Calculated properties

r2SCAN gives hexagonal tricobalt nitride ((11-20) plane strained biaxially by -1.5%, remaining dimensions unchanged) (remark: doubtful) an energy relative to the unstrained cell of 7.106 meV/atom and a mean in-plane stress, positive in tension of -8.249 GPa.
PET-OMat-S (machine-learned potential) gives CuMn2C (R-3m) a volume of 11 Å³ per atom.
PBEsol+DMFT gives Re4W2Nb (I4mm) a largest lasting moment of a d shell in the paramagnet of 0.014 μB, a largest instantaneous moment of a d shell of 1.689 μB and a mass enhancement of the quasiparticles of 1.011.
r2SCAN predicts that In5GaN5As (Cm) (+2% biaxial strain in the (001) plane) has a longest distance from Ga to its first shell of neighbours of 2.142 Å and a strain normal to the (001) plane of -1.960 %.
LDA gives alpha-dibismuth tritelluride (uniaxially strained by +2.4% along [0001]) (remark: doubtful: the gap is so narrow that the bands may be inverted) a hole mass (harmonic mean over directions) of 0.066 m_e. In the lab, unstrained Bi2Te3 (R-3m) shows a hole mass of 0.21 m_e (300 K).
PBEsol+D3 gives BaAg2SiSe2Te2 (Fmm2) (+1% uniaxial strain along [001]) a calculated band gap of 0.2 eV.
SG4 gives B2AsSb (R3m) a shear modulus (Hill average) of 99.94 GPa, a Young's modulus (Hill average) of 235.8 GPa, an elastic constant C11 of 264.1 GPa, an elastic constant C12 of 55.12 GPa and an elastic constant C13 of 43.49 GPa.
r2SCAN gives Sn4PbSe5 (I4/m) a volume of 28 Å³ per atom.
r2SCAN-L predicts that WNa2F6 (Immm) has a volume of 12 Å³ per atom.
TASK gives wurtzite gallium monoarsenide (biaxially strained by -1.5% in the (11-20) plane) a hole mass (harmonic mean over directions) of 0.201 m_e. Experimentally, unstrained GaAs (zincblende, F-43m) has a hole mass of 0.48 m_e (298 K).
MS0 predicts that Rh6CrLu (P4/mmm) has a formation energy of -0.3 eV per atom.
PBEsol gives ordered Cs0.5Rb0.5H (P4/mmm) (biaxially strained by -2.4% in the (110) plane) a calculated band gap of 2.4 eV.